Computed values

| Crystal | Symmetry | Case | Theory | Remark | Result |
|---|---|---|---|---|---|
| H loss from cyclo[CCH2CHCHCCHCHCH]* to the surface, giving cyclo[CCHCHCHCCHCHCH]* + H*, on Rh(100) | - | - | optB88-vdW//rev-vdW-DF2 | not checked against measurements | reaction energy (each species adsorbed separately) -0.08 eV |
| reaction Rh(CH2CHCH2)(CO)2* → Rh(CO)2* + CH2CHCH2* on Si-terminated MnP-type RhSi(011) (axes b < a < c) precovered with 7.6 I per nm² | - | 1.58 nm² cell | harmonic transition-state theory on rev-vdW-DF2 | this method missed its lab check on clean surfaces' barriers; an adsorbed state may be short-lived; the surface itself rearranges; the layer rearranges into a higher form than its reference, and a lower one may exist; only an estimate, as no saddle converged; may be too fast, as any rise to the separated fragments isn't counted | log10 of the forward rate constant in s⁻¹ (200 °C) -14.8; log10 of the forward rate constant in s⁻¹ (300 °C) -10.5; log10 of the forward rate constant in s⁻¹ (400 °C) -7.5 |
| gas-phase dissociative ionization e⁻ + RhCp(vtms) → RhCp⁺ + SiMe3(vinyl) + 2 e⁻ | - | vtms: vinyltrimethylsilane | r2SCAN-D4//ωB97X-D3(BJ) | not checked against measurements | thermochemical threshold energy at 0 K 9.01 eV |
| wurtzite gallium(III) nitride | - | As–Mn defect pair (AsN–MnGa), charge -1, spin 5/2, about C3v symmetry, nucleus: Ga with 4 N at 1.95 to 1.96 Å, 4.64 Å from the atom with the most spin | PBEsol on HSE06 geometries | - | quadrupole coupling eQVzz/h of ⁶⁹Ga 1.27 MHz; net spin on the atom (in its Voronoi cell) 0.016 electrons |
| low-density amorphous InGaZnO4 (5.24 g/cm³) | - | Zn atom (bonded to 3 O and 1 H; to 4 O without the defect; 1.69 Å from the defect) at an O vacancy with one H 2.4 Å away (charge -1; as H on metal; the missing O was bonded to 1 Ga and 2 Zn; the metals nearest to the vacant site are Zn at 1.5 Å, Ga at 1.6 Å, Zn at 1.6 Å, Zn at 3.5 Å and Ga at 3.6 Å) | DFT-r2SCAN | such values missed their lab check; a learned potential made the glass; metals trap two of the electrons, and in HSE06 such forms are almost never as stable as charge +1 | quadrupole coupling C_Q of ⁶⁷Zn -16.5 MHz; field-gradient asymmetry η 0.26 |
| reaction Ir(C2H4)2(acac)* → Ir(C2H4)2* + acac* on Ir(111) precovered with 11.2 Al per nm² | - | 1.61 nm² cell, acac: acetylacetonate | RPBE//rev-vdW-DF2 | the surface itself rearranges; the search may have missed a lower arrangement of the layer; DFT didn't follow the whole path; the clean surface's value is doubtful; it binds differently on the clean surface | energy of the transition state less that on the clean surface, both relative to the gas -1.71 eV |
| bond scission in adsorbed CH3N yielding CH2N* + H* on the Ni/Si termination of NiSi(010) (Miller indices for b < a < c) | - | - | rev-vdW-DF2 | the barrier may be too low, as DFT didn't follow the whole path | C-H distance in the transition state (breaking bond) 1.73 Å; magnitude of the transition state's imaginary frequency (rigid slab) 492 cm-1; net Bader charge on the adsorbate in the transition state -1.36 e; zero-point correction to the forward barrier -0.18 eV |
| hydroxylated α-cristobalite SiO2(101) (single silanols, 4.9 OH/nm²) | - | band of the antisymmetric deformation of CH3 bonded to N (12 modes per cell) at the reacting site after the step O-H* + HfCp(NMe2)3 → O-Hf(NMe2)3* + CpH, 1.6 nm² cell | DFT-PBEsol | not checked against measurements; the product may have lower forms | infrared intensity (per cell, field normal to the surface) 31 km/mol |
| AlP (F-43m) at a substitutional Mg doping level of 7.6×10²⁰ cm⁻³ (Al-site dopant fraction x = 3.12%) | - | periodic array of neutral dopants, at the undoped r2SCAN lattice, no spin-orbit coupling | LAK on r2SCAN geometries | the same calculation in HSE06 missed its lab check | computed change in the band gap on doping (between the host-like band edges) -0.041 eV |
| isolated slab with 6 metal-atom layers built from bulk ferroelectric Pca21 ZrO2 in the (100) orientation | - | polar axis c, 1×2 cell, bare, doped with 1 Ce for Zr per 51 Å² cell, dopants in the second cation layer | one-shot HSE06 on r2SCAN+rVV10 orbitals and geometries | the same calculation in r2SCAN+rVV10 missed its lab check; the doped film is only metastable with the dopants in the middle | segregation energy from the film's middle (negative if favorable) -0.050 eV per Ce |
| diamond(001)-2×1 with H on all other surface sites | - | reaction F* + H* → HF(g) (recombinative desorption) at the two atoms of one dimer (C-F and C-H), 1.01 nm² cell | transition-state theory on ωB97M-V//r2SCAN+rVV10 with a CCSD(T) cluster correction | r2SCAN+rVV10 missed its lab check on barriers | log10 of the rate constant of crossing the barrier in s⁻¹ (700 °C) -3.7; log10 of the rate constant of crossing the barrier in s⁻¹ (900 °C) -0.5; log10 of the rate constant of crossing the barrier in s⁻¹ (1100 °C) 1.8 |
| hexagonal lanthanum(III) oxide | - | Al–O defect pair (Al_La–O_i), charge +1, spin 1/2, about C1 symmetry, nucleus: O with 1 O at 1.34 Å and 3 La at 2.57 to 3.18 Å, part of the defect and with the most spin | r2SCAN on HSE06 geometries | - | quadrupole coupling eQVzz/h of ¹⁷O 15.2 MHz; net spin on the atom (in its Voronoi cell) 0.506 electrons |
| orthorhombic tantalum(V) nitride | - | Co substitutional on Ta (CoTa), on the 4c site with 6 N neighbours at a mean 2.08 Å, with chemical potentials relative to the elements of 0 eV for Co and -1.68 eV for Ta | r2SCAN with HSE06 band edges | not checked against measurements | formation energy with Fermi level at valence band top (charge +4) 1.51 eV; formation energy with Fermi level at valence band top (charge +3) 1.20 eV; formation energy with Fermi level at valence band top (charge +2) 2.30 eV; formation energy with Fermi level at valence band top (charge -1) 6.21 eV; formation energy with Fermi level at valence band top (charge -2) 7.15 eV; formation energy with Fermi level at valence band top (charge -3) 8.46 eV |
| amorphous In-Ga-O with In:Ga = 1:2 | - | O atom (bonded to 3 Ga at 1.78 to 2.03 Å), defect-free, quenched sample 8 | LAK on r2SCAN geometries | such values missed their lab check; a learned potential made the glass | quadrupole coupling C_Q of ¹⁷O 4.87 MHz |
| non-crystalline In–Ga–Zn oxide with [In]:[Ga]:[Zn] = 4:2:3 | - | In atom (bonded to 4 O; 2.86 Å from the defect) at an O vacancy with one H 2.7 Å away (charge -1; as H on metal; the missing O was bonded to 1 In, 1 Ga and 1 Zn; the metals nearest to the vacant site are Zn at 1.8 Å, In at 1.8 Å, In at 2.8 Å, In at 2.9 Å and Ga at 3.1 Å) | DFT-r2SCAN | not checked against measurements; a learned potential made the glass; metals trap two of the electrons, and in HSE06 such forms are almost never as stable as charge +1; without the cell's charged background, about 0.2 eV higher per unit of positive charge; with the core hole its sign may differ | initial-state In 1s binding-energy shift (relative to its element's mean in the defect-free film) 0.32 eV; initial-state In 1s binding-energy shift (relative to the same atom without the defect) -0.04 eV |
| aqueous conversion of [Sc(C6H5O2)(H2O)6]²⁺ (pentagonal bipyramidal, singlet, ligand bound by 1 phenolic O, protonated at phenolic O) to [Sc(C6H5O2)(H2O)5]²⁺ (octahedral, singlet, ligand bound by 1 phenolic O, protonated at phenolic O) | - | balanced by liquid water; ligand, in any protonation state: catecholate | ωB97M-V/SMD//B3LYP-D4 with 12 explicit outer waters and a learned potential's vibrations | not checked against measurements; unsure by about 10 kJ/mol | standard Gibbs energy change at 25 °C 4.0 kJ/mol |
| monoclinic hafnium dioxide | P21/c | N–N defect pair (NO–NO), on the O site with 3 Hf neighbours at a mean 2.08 Å and the O site with 3 Hf neighbours at a mean 2.08 Å, net spin 1 μB at charge +1 and 0 μB at charge 0 | DFT-r2SCAN | it has rearranged away from the named sites; one charge is never the lowest (negative U); the host also self-traps holes; from an extrapolated curve; such barriers missed their lab check, and real ones can be far lower | classical capture barrier from the configuration-coordinate curves (hole capture at charge 0) 0.11 eV |
| cubic cobalt disilicide | Fm-3m | P hopping between interstitial positions, at rest P takes a site of Co and pushes that atom out, at the highest saddle for diffusion in three dimensions, P next to 3 Si and 3 Co, host Si displaced off the lattice sites | DFT-r2SCAN | - | vibrational energy ħω of P in the fixed host (lower of two modes across the path) 48 meV; vibrational energy ħω of P in the fixed host (higher of two modes across the path) 63 meV |
| the reaction Si3H8* + Br* → SiH3SiH2SiH2* + HBr* on Sc/Si-terminated ScSi(010) (axes c < a < b) | - | - | harmonic transition-state theory on r2SCAN+rVV10//rev-vdW-DF2 | the same calculation in rev-vdW-DF2 missed its lab check on barriers; an adsorbate has partly split; no saddle, and the path may rise further | log10 of the backward rate constant in s⁻¹ (300 °C, per site at unit coverages) 7.8 |
| aqueous conversion of [Mn(C2H5O7P2)(H2O)4]⁻ (octahedral, sextet, ligand bound by 2 phosphoryl O, protonated at alcohol O and phosphoryl O) to [Mn(C2H5O7P2)(H2O)2]⁻ (square pyramidal, sextet, ligand bound by 3 phosphoryl O, protonated at alcohol O and phosphoryl O) | - | balanced by liquid water; ligand, in any protonation state: 1-hydroxyethane-1,1-diphosphonate | r2SCAN-D4/SMD//B3LYP-D4 with no outer waters | not checked against measurements | standard Gibbs energy change at 25 °C 18.2 kJ/mol |
| polar Pca2₁ phase of ZrO2 with 6.25 cat.% Al and Cl on 3.12% of anion sites | - | stress-free, one quasi-random Zr30Al2O62Cl2 cell | r2SCAN+rVV10 | - | mean Bader charge of Al 2.58 e; mean Bader charge of Zr 2.69 e; mean Bader charge of O -1.36 e; mean Bader charge of Cl -0.77 e |
| polar orthorhombic (Pca21) Hf0.5Zr0.5O2 with Sc on 3.12% of the cation sites and F on 1.56% of the anion sites | - | stress-free, one quasi-random Zr16Hf15ScO63F cell, single domain, axis 1 the long one and 3 along the polarization as counted from fluorite | DFT-PBEsol | not checked against measurements | piezoelectric constant e33 -1.38 C/m²; piezoelectric constant e31 -1.52 C/m²; piezoelectric constant e32 -1.56 C/m²; piezoelectric constant e15 -0.25 C/m²; piezoelectric constant e24 0.70 C/m² |
| amorphous Na2Si2O5 | - | reaction Na-O + H2 → Na-H + H-O of one molecule with one Na-O bond, at one 2.34 Å bond picked for a low transition state and for a low product, with the attacked Na bonded to 4 O, and the leaving O to 1 Si and 3 Na at angles of 101°, 104° and 135° to the bond | PBE0-D3(BJ) on r2SCAN+rVV10 geometries | barely checked against measurements; a learned potential made the glass; other bonds change too; probably about 0.2 eV too low, to judge by coupled cluster on molecules; the search is unsure in glasses with a metal; the attacked bond doesn't fully break | transition-state energy (relative to the free gas and the empty glass) 0.83 eV; activation barrier (from the molecule's lowest state beside the bond) 1.00 eV |
| bare Co(0001) surface | - | C atom (bonded to 2 H and 2 C; one of 2 alike) of intact adsorbed (benzene)(1,3-cyclohexadiene)ruthenium, coverage 1.19 per nm² | PBEsol ΔSCF on r2SCAN+rVV10 geometries | its lab check passed, but had no case like this; partly dissociated, with a bond stretched by over 18%; the hole is probably overscreened in this small cell; a charge-transfer final state, so the main line may lie higher | core-level C 1s binding energy (from the Fermi level, calibrated to one measured line) 284.85 eV |